crystal; case; method; remark; result
low-density amorphous structure of InGaZnO4 at 5.53 grams per cubic centimetre; "O atom (bonded to 2 Ga and 1 Zn; 3.85 Å from the defect) at an O vacancy (charge 0; the missing O was bonded to 1 In, 1 Ga and 2 Zn; nearest metals In at 1.9 Å, Zn at 2.0 Å, Zn at 2.2 Å, Ga at 2.3 Å and Zn at 3.6 Å)"; LAK on r2SCAN geometries; "such values missed their lab check; a learned potential made the glass"; ¹⁷O quadrupole coupling constant (C_Q) 4.19 MHz
amorphous In-Ga oxide (In:Ga = 1:1); "O atom (bonded to 3 In; 2.71 Å from the defect) at an O vacancy holding one H (charge -1; as H on metal; the missing O was bonded to 4 In; nearest metals In at 2.1 Å, In at 2.3 Å, In at 2.3 Å, In at 2.6 Å and Ga at 3.1 Å)"; LAK on r2SCAN geometries; "such values missed their lab check; a learned potential made the glass; it may ionize in a larger cell; metals trap two of the electrons, and in HSE06 such forms are almost never as stable as charge +1"; ¹⁷O quadrupole coupling constant (C_Q) 4.52 MHz
non-crystalline In–Ga–Zn oxide with [In]:[Ga]:[Zn] = 4:1:1; "O atom (bonded to 3 In and 1 Zn; 3.21 Å from the defect) at interstitial H (charge -1; as H on metal; nearest metals Zn at 1.7 Å, In at 2.3 Å, In at 2.4 Å, In at 2.5 Å and In at 3.0 Å)"; DFT-r2SCAN; "such values missed their lab check; a learned potential made the glass; usually not the lowest form at this charge; includes a lasting rearrangement of the glass"; "¹⁷O quadrupole coupling constant (C_Q) 2.25 MHz; asymmetry parameter of the nuclear quadrupole interaction 0.23"
non-crystalline In–Ga–Zn oxide with [In]:[Ga]:[Zn] = 1:1:2; O atom (bonded to 1 In, 1 Ga and 1 Zn at 1.83 to 2.07 Å), defect-free quenched configuration #3; DFT-r2SCAN; "such values missed their lab check; a learned potential made the glass"; "¹⁷O quadrupole coupling constant (C_Q) 5.22 MHz; asymmetry parameter of the nuclear quadrupole interaction 0.28"
non-crystalline In–Ga–Zn oxide with [In]:[Ga]:[Zn] = 2:1:1; "O atom (of a hydroxyl; neighbours In at 2.24 Å (which has 6 O), In at 2.39 Å (5 O), In at 2.44 Å (6 O); H at 0.993 Å; 0.99 Å from the defect) at interstitial H (charge -1; as a hydroxyl; nearest metals In at 2.5 Å, In at 2.7 Å, Zn at 2.8 Å, Zn at 2.8 Å and In at 2.9 Å)"; HSE06 on r2SCAN geometries; "such values missed their lab check; a learned potential made the glass; the structure isn't a minimum in HSE06; metals trap two of the electrons, and in HSE06 such forms are almost never as stable as charge +1; includes a lasting rearrangement of the glass; the sign means little, as η is near 1"; "¹⁷O quadrupole coupling constant (C_Q) -5.12 MHz; asymmetry parameter of the nuclear quadrupole interaction 0.98"
amorphous In-Ga-Zn oxide (In:Ga:Zn = 1:3:2); "O atom (of a hydroxyl; neighbours Ga at 1.94 Å (which has 5 O), Zn at 2.00 Å (4 O); H at 0.969 Å; 0.97 Å from the defect) at interstitial H (charge -1; as a hydroxyl; nearest metals Ga at 2.4 Å, Zn at 2.5 Å, In at 3.1 Å, Ga at 3.4 Å and Zn at 3.7 Å)"; LAK on r2SCAN geometries; "such values missed their lab check; a learned potential made the glass; it may ionize in a larger cell; metals trap two of the electrons, and in HSE06 such forms are almost never as stable as charge +1; the sign means little, as η is near 1"; "¹⁷O quadrupole coupling constant (C_Q) -7.31 MHz; asymmetry parameter of the nuclear quadrupole interaction 0.90"
amorphous In-Ga-Zn oxide (In:Ga:Zn = 1:3:6); "O atom (bonded to 1 In and 3 Zn; 3.98 Å from the defect) at interstitial H (charge -1; as a hydroxyl; nearest metals Zn at 2.4 Å, Zn at 2.5 Å, Ga at 2.8 Å, Ga at 2.9 Å and Zn at 2.9 Å)"; DFT-r2SCAN; "such values missed their lab check; a learned potential made the glass; it may ionize in a larger cell; metals trap two of the electrons, and in HSE06 such forms are almost never as stable as charge +1"; "¹⁷O quadrupole coupling constant (C_Q) -3.51 MHz; asymmetry parameter of the nuclear quadrupole interaction 0.13"